Q: What does r2SCAN with spin–orbit coupling give for Te2Br (Cm)?
A: The magnitude of the valence-band spin splitting is 38 meV, the valence-band spin-splitting constant is 0.89 eV Å and the spin splitting of the conduction band is 130 meV.

Task: estimate the DFT-r2SCAN result for Y2Pd2Cu (Immm, orthorhombic).
Answer: L* 76, CIE 1976 a* coordinate 2, CIELAB b* 4 and C*_ab 5